wurtzite AlN alloyed with Er at 25% of the cation sites, stress-free, one quasi-random Al36Er12N48 cell, single domain by r²SCAN+rVV10 (remark: not checked against measurements) => elastic modulus C11 295 GPa, elastic modulus C12 137 GPa, elastic modulus C13 122 GPa, elastic modulus C33 265 GPa, elastic modulus C44 90 GPa
gaseous AlMe(NiPr2), name: (diisopropylamido)(methyl)aluminium by ωB97M-V//ωB97X-D3(BJ) => Al 3p character of the vertically ionized orbital 38 %, Al 3s character of the vertically ionized orbital 32 %, C 2p character of the vertically ionized orbital 12 %, H 1s character of the vertically ionized orbital 4 %, hole-orbital weight outside the occupied free-atom shells (vertical ionization) 6 %, root-mean-square radius of the orbital emptied on vertical ionisation 1.9 Å